DFT results

Crystal & Symmetry & Case & Theory & Remark & Result \\
\hline
m-HfO₂ & - & C_O-V_O complex, on the O site with 4 Hf neighbours at a mean 2.20 Å and the O site with 3 Hf neighbours at a mean 2.08 Å, net spin 0 μB at charge +2 and 1 μB at charge +1, in a metastable form at charge +2 & r²SCAN & one charge is never the lowest (negative U); a lower electronic state was found; the carrier changes its orbital on the way; from an extrapolated curve; such barriers missed their lab check, and real ones can be far lower & classical activation energy for electron capture at charge +2, from the CC diagram 0.01 eV \\
HfSiO4 & I41/amd & N on O's site, net spin 0 μB at charge +1 and 1 μB at charge 0 & DD-r²SCAN & one charge is never the lowest (negative U); the same atoms are lower as another defect; the spin is unsure; a lower electronic state was found; one vibration describes it poorly; from an extrapolated curve; such barriers missed their lab check, and real ones can be far lower & classical activation energy for electron capture at charge +1, from the CC diagram 0.29 eV \\